Computed values

Co (P63/mmc), step edge parallel to [0001] between (10-10) terraces, vicinal surface: (3-1-20), unreconstructed, step height: one layer, terrace width: 6.1 Å, terrace termination: short d_12, edge termination: lowest PBEsol energy, min. CN: 7 (Co)
functional: r2SCAN+rVV10 on rescaled PBEsol geometries
remark: this method missed its lab check
step formation energy per period: 479 meV
step formation energy per length: 119.7 meV/Å

WSi2, step edge parallel to [001] between (110) terraces, C11b type, unreconstructed, single-layer step, derived from a (320) vicinal slab, terrace width 11.3 Å
functional: r2SCAN+rVV10 on rescaled PBEsol geometries
remark: this method missed its lab check
step formation energy per period: 1090 meV
step formation energy per length: 139.8 meV/Å